Computed values

When the reaction MoO2I2* → MoOI2* + O* on Mo(321) precovered with 12.6 NH per nm² (1.11 nm² cell) is calculated with harmonic transition-state theory on r2SCAN+rVV10//rev-vdW-DF2 (remark: the same calculation in rev-vdW-DF2 missed its lab check on clean surfaces' barriers; the barrier may be too high, as the path starts above the reactants' lowest state; the layer rearranges into a higher form than its reference, and a lower one may exist; may be too fast, as any rise to the separated fragments isn't counted), the log10(s$_r$) at 300 °C, with s$_r$ the reactive sticking coefficient without blocking by the layer is 0.0.
We ran DFT (r2SCAN) on a free-standing (110) nanofilm (thickness 0.66 nm) of Al$_3$Os$_2$ (I4/mmm, no. 139) (3 atomic layers, 300 K, current along [1-1-1]) (remark: not checked against measurements) and found that its ballistic conductance per unit width G/W is 5.67 G₀/nm, its conductance per unit cross-section in the ballistic limit is 0.666 ×10¹⁵ S/m², its ballistic conductance per area normalized to the bulk value is 2.22 and its σ/σ$_{bulk}$ (same constant τ) is 1.96.
We ran DFT (r2SCAN) on an In atom (bonded to 6 O; 3.92 Å from the defect) at an O vacancy with one H 2.9 Å away (charge -1; as H on metal; the missing O was bonded to 2 In and 2 Ga; the metals nearest to the vacant site are Zn at 0.9 Å, In at 2.2 Å, In at 2.4 Å, Ga at 2.6 Å and Zn at 3.4 Å) in a-In–Ga–Zn–O with cation ratio In:Ga:Zn = 2:3:1 (remark: such values missed their lab check, which had only other elements; a learned potential made the glass; metals trap two of the electrons, and in HSE06 such forms are almost never as stable as charge +1) and found that its ¹¹⁵In quadrupolar coupling constant C_Q is -135 MHz and its quadrupolar asymmetry parameter η$_Q$ is 0.62.
When gaseous TiCl2(OtBu) (name: (tert-butoxo)dichlorotitanium) is calculated with binary-encounter-Bethe (BEB) theory on G0W0 levels//ωB97X-D3(BJ) (remark: not checked against measurements), the total electron impact ionisation cross-section at 70 eV is 23.2 Å², the total electron impact ionisation cross-section at 100 eV is 22.7 Å², the total electron impact ionisation cross-section at 200 eV is 18.1 Å², the total electron impact ionisation cross-section at 500 eV is 10.6 Å² and the total electron impact ionisation cross-section at 1000 eV is 6.45 Å².
We ran LAK on r2SCAN geometries on an O atom (of a hydroxyl; neighbours Ga at 1.88 Å (which has 4 O), Ga at 1.92 Å (4 O); H at 0.976 Å; 0.98 Å from the defect) at an O vacancy holding two H (charge +2; as one H on metal and a hydroxyl; the missing O was bonded to 3 Ga; nearest metals Ga at 1.8 Å, Ga at 1.9 Å, Ga at 2.3 Å, Ga at 3.0 Å and Ga at 3.7 Å) in non-crystalline Ga$_2$O$_3$ (remark: such values missed their lab check; a learned potential made the glass; the sign means little, as η is near 1) and found that its ¹⁷O quadrupolar coupling constant C_Q is 7.69 MHz and its quadrupolar asymmetry parameter η$_Q$ is 0.92.
We ran r2SCAN ΔSCF on HSE06 geometries on a Si atom (bonded to 4 N at 1.66 to 1.76 Å; 3.4 Å from the defect's centre; 3.3 Å into the amorphous Si3N4 from the interface at the N face (000-1) of GaN) at an N vacancy (charge -1; 4.0 Å into the amorphous Si3N4 from the interface at the N face (000-1) of GaN) in a stack of Si$_3$N$_4$ on polar-face GaN (remark: atoms' shifts narrowly missed their lab check; one small model of the interface; a bond of the stack has broken; the frozen core made Si's shifts 12% too large in test molecules) and found that its ΔE$_B$(Si 2p) referenced to the average line position inside the a-Si$_3$N$_4$ layer without the defect is -0.97 eV.
We ran r2SCAN ΔSCF on Co on C's site in C (Fd-3m) (charge +1, atom: C with 4 C at 1.51 to 1.55 Å, 2.6 Å from the defect) (remark: such values missed their lab check; one k-point can split like atoms by about 0.3 eV) and found that its C 1s XPS chemical shift relative to the defect-free host is 0.82 eV, its initial-state C 1s binding-energy shift with respect to the pristine crystal is 0.90 eV and its final-state relaxation contribution to the C 1s BE shift from the perfect-lattice value is -0.08 eV.
We ran r2SCAN molecular dynamics on a recoiling As atom in AlAs (F-43m) (bonded to 4 Al, 144-atom cell at 0 K, kicked along [-0.08 -1 -0.75], 33° from pointing at a bonded neighbour, on a line that passes 0.6 Å from the As atom 4.0 Å ahead, one trajectory after a recoil of 46.9 eV) and found that its time of maximum E$_{pot}$ is 206.6 fs, its displacement of the primary knock-on atom from its lattice site at maximum potential energy is 5.71 Å, its closest approach between any two aluminum atoms in the cell is 2.20 Å, its minimum Al–As pair separation r$_{min}$ attained in the simulation box is 1.73 Å and its closest approach between any two arsenic atoms in the cell is 1.63 Å.
When the reaction Ru(EtCp)2* → Ru(cyclo[C(CH2CH3)CCHCHCH])(EtCp)* + H* on Ru(10-15) precovered with 1.2 (EtCp) per nm² (1.69 nm² cell) is calculated with rev-vdW-DF2 (remark: this method missed its lab check on clean surfaces' barriers; an adsorbate's ring lies on the surface, and has nearly left its metal; an adsorbed state may be short-lived), the transition-state energy relative to the adsorbed reactant is 0.48 eV.
When a surface Al atom (bonded to 7 Al, and to Cl of the adsorbate; 0.3 Å above the adsorbate-free surface's top heavy atom) beside intact adsorbed WCl5 on clean Al(111) (coverage 0.91 per nm²) is calculated with r2SCAN ΔSCF on r2SCAN+rVV10 geometries (remark: its lab check passed, but had no case like this; may be in another magnetic state), the Al 2p3/2 BE (vs. E$_F$, one-point calibration to experiment) is 72.78 eV, the Al 2p3/2 binding energy shift relative to the substrate peak is 0.13 eV, the Al 2p3/2 CLS in the initial-state approximation, relative to the substrate peak is 0.47 eV and the Al 2p3/2 final-state shift vs. the substrate line is -0.34 eV.
When a Zn atom (bonded to 4 O at 1.92 to 2.13 Å) in amorphous Ga-Zn-O with Ga:Zn = 1:1 (defect-free, quenched sample 6) is calculated with r2SCAN with semicore states (remark: such values missed their lab check; a learned potential made the glass), the nuclear quadrupole coupling constant C_Q of ⁶⁷Zn is 32.6 MHz.
We ran hybrid DFT (HSE06) on a substitutional selenium impurity at the nitrogen site in ordered Sc$_{0.125}$Al$_{0.875}$N (Cm, no. 8) (an ordered alloy, on the 2a site with 4 Al neighbours at a mean 1.94 Å) (remark: a lower state may be missing; a further charge may be stable; this method missed its lab check) and found that its upper limit of the stable charge-state range is 1 e and its minimum stable charge state is 0.00 e.
We ran LAK with a full core hole on r2SCAN geometries on the mean spectrum of 64 random O atoms in a-InGaZnO$_4$ (low density, 4.75 g/cc) (defect-free, 1 eV broadening, energy scale calibrated to ZnO's measured peak) (remark: not checked against measurements; a learned potential made the glass) and found that its σ$_{peak}$ of the O K-edge absorption (single peak) is 0.89 Mb.
We ran ωB97M-V/SMD//B3LYP-D4 on the Si-Si bond oxidation step with ClO⁻(aq) for SiH(OH)-Si on a (100)-like edge of a ten-atom cage cluster cut from bulk Si and terminated with H (3 further explicit waters, etchant at 1 mol/L, multistep oxidation) (remark: this method missed its lab check; only the oxidant's O transfer was searched, and its Cl transfer may be much faster) and found that its free energy of activation ΔG$_{act}$ (25 °C, max. rise from reactants or any prior minimum) is 37.3 kJ/mol, its log10 of the reaction rate per bond in 1/s from the Eyring equation at 25 °C with 1 M etchant is 6.3 and its log_10 of the per-bond second-order Eyring rate constant (M⁻¹ s⁻¹) at 25 °C in the dilute limit is 6.3.
We ran hybrid DFT (HSE06) on C on O's site next to Si on Hf's site in monoclinic HfO2 (P21/c) (on the O site with 4 Hf neighbours at a mean 2.20 Å, net spin 1 μB at charge +1 and 0 μB at charge 0) (remark: it has rearranged away from the named sites; one charge is never the lowest (negative U); the host also self-traps holes; such values missed their lab check) and found that its spectral width of the emission at T = 0 K (h⁺ capture, initial q = 0) is 0.54 eV.
We ran hybrid DFT (HSE06) on a Si dangling bond (backed by three O) with added SH near the interface of SiO2 on Si(110) (4.3 Å into the amorphous SiO2 from interface 2) (remark: one site in one model) and found that its spin-only total magnetic moment of the supercell, charge state 0 is 0.00 μ_B.
We ran rev-vdW-DF2 on the band of the free O-H stretch of hydrogen-bonded OH2 bonded to Y (one mode per cell) at the reacting site before the step Y-O-H* + HfCl4 → Y-O-HfCl3* + HCl (earlier: YCp3 binds at O-H and loses Cp as CpH, then H2O replaces the grafted group's Cp with OH, releasing CpH (twice)) on α-cristobalite SiO$_2$(101) with a single-silanol density of 4.9 nm⁻² (1.6 nm² cell) (remark: one OH had gained or lost an atom beforehand, which the equation doesn't show) and found that its average bond length for the stretching mode is 0.973 Å.
When the reaction 73/5 CuAl(s) + Cu(P(CH3)3)(acac)(g) → 26/15 Cu9Al4(s) + 2/3 Al2O3(s) + 4/3 Al4C3(s) + AlP(s) + 4 CH4(g) (acac: acetylacetonate) is calculated with RPBE//rev-vdW-DF2 (remark: this method missed its lab check, putting depositions too far uphill), the reaction energy without zero-point or thermal corrections is -7.88 eV, the free energy of reaction, ΔG$_r$, at 200 °C and a partial pressure of 1 bar for each gas is -9.38 eV, the free energy of reaction, ΔG$_r$, at 300 °C and a partial pressure of 1 bar for each gas is -9.62 eV and the free energy of reaction, ΔG$_r$, at 400 °C and a partial pressure of 1 bar for each gas is -9.86 eV.
We ran LAK on r2SCAN geometries on an O atom (bonded to 1 In and 2 Ga; 3.17 Å from the defect) at interstitial H (charge -1; as a hydroxyl; nearest metals Ga at 2.5 Å, Ga at 2.6 Å, In at 2.6 Å, Ga at 2.8 Å and In at 2.8 Å) in amorphous In-Ga-O with In:Ga = 1:2 (remark: such values missed their lab check; a learned potential made the glass; metals trap two of the electrons, and in HSE06 such forms are almost never as stable as charge +1; includes a lasting rearrangement of the glass) and found that its ¹⁷O quadrupolar coupling constant C_Q is 5.16 MHz.
When SiH$_2$I$_2$* ⟶ SiH$_2$I* + I* on a 5.2 nm⁻² I-precovered, Si-terminated NbSi$_2$(10-12) surface (1.53 nm² cell) is calculated with optB88-vdW//rev-vdW-DF2 (remark: the same calculation in rev-vdW-DF2 missed its lab check on clean surfaces' barriers; a lower path, on which other bonds change too, may exist; it binds differently on the clean surface), the coverage-induced shift of the transition-state energy from its clean-surface value, both relative to the gas phase is 1.84 eV.
When the lanthanum–titanium complex (La$_\text{Hf}$–Ti$_\text{Hf}$) in ordered Hf$_{0.5}$Zr$_{0.5}$O$_2$ (Pc, no. 7) (polar orthorhombic phase, Hf and Zr in alternate (001) planes, charge 0, spin 1/2, about C1 symmetry, nucleus: La with 8 O at 2.21 to 3.00 Å, part of the defect, 4.7 Å from the atom with the most spin) is calculated with hybrid DFT (HSE06) (remark: hardly checked against measurements for such a metal; a lower, rearranged state exists; the isotropic part lacks core polarization), the smallest-magnitude principal value of the ¹³⁹La hyperfine tensor is 11.9 MHz, the intermediate-magnitude principal value of the ¹³⁹La hyperfine tensor is 12.0 MHz and the principal ¹³⁹La hyperfine coupling of largest magnitude is 43.8 MHz.
We ran LAK on r2SCAN geometries on a Zn atom (bonded to 4 O; 3.98 Å from the defect) at an O vacancy (charge +2; the missing O was bonded to 4 Zn; nearest metals Zn at 2.0 Å, Zn at 2.1 Å, Zn at 2.3 Å, Zn at 2.5 Å and Zn at 3.3 Å) in amorphous In-Zn-O with In:Zn = 1:5 (remark: such values missed their lab check; a learned potential made the glass; includes a lasting rearrangement of the glass) and found that its nuclear quadrupole coupling constant C_Q of ⁶⁷Zn is 7.5 MHz.
When NH$_4$⁺-assisted Si–Ge cleavage by aqueous HF$_2$⁻ in the SiH(GeH$_3$)(OH)-GeH$_3$ model of SiGe (3 further explicit waters, etchant at 1 mol/L, its parts already together, associative path) is calculated with PBE0-D3(BJ)/SMD//B3LYP-D4 (remark: this method missed its lab check; the change with temperature is unreliable; ωB97M-V's barriers for Ge and SiGe are far above those from measured etch rates), the per-bond log10 TST rate (rate in s⁻¹) for 1 M preassociated etchant at T = 80 °C is 2.5.
We ran hybrid DFT (HSE06) on the carbon–nitrogen complex (C$_\text{Ge}$–N$_\text{Ge}$) in diamond-cubic germanium (in its lowest form at each charge) (remark: a charge isn't stable at this strain) and found that its thermodynamic transition level ε(0/-1) relative to the valence band maximum at a hydrostatic volumetric strain of +1.5% is 0.348 eV and its thermodynamic transition level 0/-1 above the valence band edge for +2% biaxial strain on (001), in the most stable defect orientation is 0.170 eV.
We ran harmonic transition-state theory on r2SCAN+rVV10//rev-vdW-DF2 on adsorbed NH$_2$ → adsorbed NH + adsorbed H on η2-CuAl(001) with Al/Cu termination, lattice axes labelled so that b < c < a (remark: the same calculation in rev-vdW-DF2 missed its lab check on barriers) and found that its 200 °C forward rate constant, log10(k/s⁻¹) is -2.0, its 300 °C forward rate constant, log10(k/s⁻¹) is 0.7, its 400 °C forward rate constant, log10(k/s⁻¹) is 2.6 and its log10 k$_b$ (s⁻¹ per site, unit coverages) at 300 °C is 6.6.
When gaseous Ti(C9H19O4Si2)2(OSiMe3)2 (C9H19O4Si2 has SMILES C[Si](C)(C)OC(=O)C=C([O-])O[Si](C)(C)C) (from the crystal with space group C2/c, 2 formula units per primitive cell, hypothetical packing copied from the Zr analogue) is calculated with rev-vdW-DF2, the permanent dipole moment is 0.52 D, the lowest harmonic frequency is 20 1/cm and the average titanium–oxygen bond length is 1.971 Å.
We ran DFT (r2SCAN) on vacant O site near the boundary between non-crystalline ZrO$_2$ and non-crystalline Al$_2$O$_3$ (5.2 Å into the amorphous Al2O3 from interface 1) (remark: one site in one model; shallow levels aren't counted; a nearby site is lower; a lower state of another sort isn't counted; a lower structure may be missing) and found that its preferred charge state for a Fermi level at the valence band top of amorphous ZrO$_2$ is 2 e and its equilibrium defect charge in the n-type limit, E$_F$ = E$_C$ of amorphous ZrO$_2$ is 0.00 e.
We ran hybrid DFT (HSE06) on the fluorine–manganese complex (F$_\text{N}$–Mn$_\text{Ga}$) in wurtzite gallium(III) nitride (charge +1, spin 5/2, about Cs symmetry, nucleus: F with 3 Ga at 2.14 to 2.22 Å and 1 Mn at 2.29 Å, part of the defect, 2.29 Å from the atom with the most spin) (remark: in a test radical the isotropic part was over 25% off the all-electron value) and found that its ¹⁹F isotropic hfc constant is 55.9 MHz and its ¹⁹F axial hyperfine parameter (A∥ − a$_{iso}$)/2 is 8.58 MHz.
We ran LC-ωPBE-D3(BJ)/SMD//B3LYP-D4 with no outer waters on the aqueous conversion of [Ga(NO3)3(H2O)3] (octahedral, singlet, ligand bound by 3 O) to [Ga(NO3)3(H2O)2] (octahedral, singlet, ligand bound by 4 O) (balanced by liquid water; ligand, in any protonation state: nitrate) (remark: not checked against measurements) and found that its standard-state Gibbs free energy change (25 °C) is 3.5 kJ/mol.
When the beryllium–nitrogen complex (Be$_\text{Si}$–N$_\text{C}$) in 4H-silicon carbide (4H polytype, charge 0, spin 1/2, on the hexagonal site of C and the hexagonal site of Si, about Cs symmetry, nucleus: N with 3 Si at 1.85 Å and 1 Be at 1.89 Å, part of the defect, 3.25 Å from the atom with the most spin) is calculated with r2SCAN on HSE06 geometries (remark: in a test radical the isotropic part was over 25% off the all-electron value), the isotropic part of the nitrogen-14 hyperfine tensor is 0.77 MHz and the ¹⁴N anisotropic hyperfine constant b (A∥ = a + 2b) is 0.59 MHz.
We ran PW6B95-D3(BJ)//ωB97X-D3(BJ) on the reaction of Sb(N(CH$_3$)$_2$)3 with Si$_2$H$_6$ in the gas phase to give SbH(N(CH$_3$)$_2$)2 and CH$_3$N(CH$_3$)SiH$_2$SiH$_3$ (remark: not checked against measurements) and found that its ΔH‡(298 K) relative to separated reactants on the singlet surface is 44.8 kJ/mol.
We ran HSE06-D3(BJ)//r2SCAN+rVV10 on the reaction SiH4(g) → SiH3* + H* (dissociative adsorption) at two atoms of one trimer (bare As and bare As) on clean (2×2)-reconstructed InAs(111)B surface (1.92 nm² cell) (remark: not checked against measurements) and found that its adsorption energy of the reactant before it reacts (negative values mean binding) is -0.43 eV.